crystal; symmetry; theory; enthalpy of mixing ΔH_mix from the C2/m end members Ba3In2As4 and Ba3In2P4 [meV per atom]
Ba3In2As2P2; Cm; GGA-PBEsol; 3.050